| Crystal | Space group | Case | Theory | Result |
|---|---|---|---|---|
| Na2PO8Cl | P3, no. 143 | +1.5% [0001] uniaxial strain | MACE-MPA-0 (machine-learned potential) | average volume per atom 25.0 A^3/atom |
| Ag2SiTeO6 | R3 | +3.6% biaxial strain in the (0001) plane | DFT (LDA) | mean in-plane normal stress in the tension-positive convention 9.389 GPa |